First-principles data

DFT-PBEsol run on monoclinic In6Ga [C2/m, #12], neutral Ga vacancy defect, 28-site supercell, μ_In at the In-rich limit (remark: doubtful) finished: E_f = 0.4 eV
DFT-HSE06 run on PtV2Te6, neutral Te vacancy defect (next to 1 Pt and 2 V) in a sheet, pure-element reservoirs, 27-atom supercell (remark: doubtful: it includes the strain energy of another functional's geometry) finished: E_f = 1.1 eV
DFT-r2SCAN run on monoclinic Ta2WMoN4 [P2/m, #10], neutral Ta vacancy defect (site 2 of 2), pure-element reservoirs, 32-atom supercell finished: E_f = 1.9 eV
PET-OMat-S (machine-learned potential) run on YFe4Ni8 [C2/m], neutral Ni vacancy (14-fold site), 26-atom cell, from the pure elements finished: E_f = 1.7 eV
DFT (LDA) run on TiTa2VSi8 [C2], neutral Ti-on-Si antisite (next to 2 Si, 4 Ta and 2 V), 36-atom cell, from the pure elements (remark: doubtful: it includes the strain energy of another functional's geometry) finished: E_f = -0.1 eV
DFT-PBEsol run on rhombohedral Y2BiTe [R-3m, #166], neutral O in an interstitial position, pure-element reservoirs, 28-atom supercell finished: E_f = -4.0 eV
DFT-r2SCAN run on orthorhombic TaTi3C4 [Cmmm, #65], neutral C vacancy defect (next to 1 Ta and 5 Ti), pure-element reservoirs, 48-atom supercell (remark: doubtful) finished: E_f = 1.0 eV
DFT-HSE06 run on tetragonal HfTa2Si2 [P4/mbm, #127], neutral Hf vacancy defect, pure-element reservoirs, 30-atom supercell (remark: doubtful: it includes the strain energy of another functional's geometry) finished: E_f = 3.8 eV
BEEF-vdW run on orthorhombic Ge2Si [Pmm2, #25], neutral Si vacancy defect (site 3 of 4), 48-site supercell, μ_Si at the Si-rich limit (remark: doubtful: it includes the strain energy of another functional's geometry) finished: E_f = 2.6 eV
DFT-r2SCAN run on rhombohedral Ca3MnNiO6 [R-3c, #167], neutral antisite Ni on the Mn sublattice, pure-element reservoirs, 44-atom supercell (remark: not the ground state) finished: E_f = 3.4 eV
OFR2 run on orthorhombic Mg4LaZn [Pmma, #51], neutral antisite Mg on the Zn sublattice, pure-element reservoirs, 24-atom supercell (remark: doubtful: it includes the strain energy of another functional's geometry) finished: E_f = 0.7 eV
DFT-r2SCAN run on tetragonal Sc2FeAl4Si2 [I4/mmm, #139], neutral Al vacancy defect, pure-element reservoirs, 36-atom supercell finished: E_f = 2.4 eV
DFT-PBEsol run on orthorhombic BaPd3Ge [Imma, #74], neutral Pd vacancy defect (site 2 of 2), pure-element reservoirs, 30-atom supercell finished: E_f = 1.1 eV
DFT-PBEsol run on TiV2NiSi2 [R-3m], neutral Ti vacancy, 24-atom cell, from the pure elements finished: E_f = 3.9 eV
PET-OMat-S+D3(BJ) (machine-learned potential) run on Hf4ZrS2Se8 [P3m1], neutral Se vacancy (site 5 of 8), 45-atom cell, from the pure elements finished: E_f = 3.1 eV
PET-OMat-S (machine-learned potential) run on monoclinic La3Ru2Sn7 [P2/m, #10], neutral La vacancy defect (next to 4 Ru and 10 Sn), pure-element reservoirs, 24-atom supercell finished: E_f = 3.6 eV
PET-OMat-S (machine-learned potential) run on monoclinic In2BiSbTe4 [P2/m, #10], neutral antisite In on the Bi sublattice, pure-element reservoirs, 32-atom supercell finished: E_f = -0.3 eV
DFT-PBEsol run on trigonal RbNaTeBr6 [P312, #149], neutral O in an interstitial position, pure-element reservoirs, 27-atom supercell finished: E_f = -0.2 eV
DFT-r2SCAN run on monoclinic Sc4InAlN6 [Pm, #6], neutral Sc vacancy defect (site 1 of 4), pure-element reservoirs, 24-atom supercell finished: E_f = 9.7 eV
rMS-RPBEl run on orthorhombic NiPS [Pca2_1, #29], neutral Ni vacancy defect, pure-element reservoirs, 24-atom supercell (remark: doubtful: it includes the strain energy of another functional's geometry) finished: E_f = 2.1 eV
DFT-HSE06 run on CdHgSTe [Pm], neutral Hg-on-Cd antisite (next to 2 S and 2 Te), 24-atom cell, from the pure elements (remark: doubtful: it includes the strain energy of another functional's geometry) finished: E_f = 0.8 eV
DFT-HSE06 run on trigonal ordered Ta0.5Nb0.5N [P321, #150], neutral antisite Ta on the Nb sublattice (6-fold site), pure-element reservoirs, 36-atom supercell (remark: doubtful: it includes the strain energy of another functional's geometry) finished: E_f = -0.1 eV
DFT-r2SCAN run on monoclinic In2Ga2S3Te [Pm, #6], neutral native In interstitial, pure-element reservoirs, 32-atom supercell finished: E_f = 1.9 eV
DFT (LDA) run on rhombohedral ScBiRu2O6 [R3, #146], neutral Ru vacancy defect (site 1 of 2), pure-element reservoirs, 30-atom supercell (remark: doubtful: it includes the strain energy of another functional's geometry) finished: E_f = -0.9 eV